Crystal, Symmetry, System, Theory, Density of states within about 0.4 eV of the Fermi level [states/eV per atom]
Au3Pd2La2, C2/m, "neutral Pd monovacancy, 28-atom cell", HSE06, 0.409
ordered Hf0.75Zr0.25P, P3m1, "neutral antisite Hf on the Zr sublattice, 32-atom cell", MS-B86bl, 0.264
Co2RhLa6, P-31m, "Zr incorporated on the La sublattice, 1 in 18", PBEsol, 1.014
Rh2Al5, P63/mmc, "Mg substituting for Al (next to 8 Al and 4 Rh), 1 in 20", r2SCAN, 0.231
Ba4Cu3O6Se, Im-3m, "neutral Se-on-Cu antisite, 28-atom cell", PBEsol, 0.178
Bi6AuPd, R-3, -, r²SCAN+SOC, 0.520
Pt2ScY, P21/m, "Ag incorporated on the Pt sublattice (10-fold site), 1 in 16", OFR2, 0.544
Ga4AlN2As3, R3m, "neutral N vacancy (next to 4 Ga), 30-atom cell", optB88-vdW, 0.193